Simulation summary

According to r²SCAN+rVV10, Cd2Sb2O7 (space group Imma) has a theoretical density of 7.11 g/cm³ and an E_coh of 4.16 eV per atom.
At the r²SCAN level, the (001) surface of orthorhombic TaTi₂N₃ (space group Immm, no. 71) shows an E_surf of 1.45 J/m^2.
At the r²SCAN+U+rVV10 level, rhombohedral NiKP₃O₉ (space group R3, no. 146) (remark: the magnetic order is undecided) shows a max. atomic moment of 1.74 μB, a magnetization of 0.12 T and a magnetic energy difference ΔE = E_other − EFM (lowest-energy other order) of 0.0 meV per magnetic atom.
At the r²SCAN+rVV10 level, orthorhombic ZnYTlS₃ (space group Cmcm, no. 63) shows a formation energy of -1.43 eV per atom.
At the r²SCAN level, LaPrNi8Ru2 (space group C222) shows an average volume per atom of 14.8 Å^3/atom.
According to r²SCAN+rVV10, rhombohedral Ga₂Se₃O₁₂ (space group R3̄, no. 148) has a shear modulus of 34 GPa and a Young's modulus of elasticity of 86 GPa.
At the r²SCAN level, orthorhombic NbRu₂O₆ (space group Cmmm, no. 65) shows a formation energy of -1.77 eV per atom.
At the RPBE level, the (001) surface of MgV6Cu7 (space group C2/m) shows an O adsorption energy (RPBE) of 0.31 eV, an E_ads of CO (RPBE) of -0.78 eV and a RPBE adsorption energy of O relative to that of CO of 1.09 eV.
At the HSE06 level, Li15Mg3N7 (space group P3m1) shows a calculated Eg of 0.16 eV.
According to r²SCAN, tetragonal Ru₅Ti₃B₂ (space group P4/mbm, no. 127) has a formation energy of -0.67 eV per atom.
At the r²SCAN level, Zr3NiP2 (space group Pnma) shows a magnetic moment per atom of 0.00 μB per atom.
According to r²SCAN, tetragonal ordered Mg₀.₅Zn₀.₅Ga₂Te₄ (space group P4̄, no. 81) has an average volume per atom of 31.7 Å^3/atom.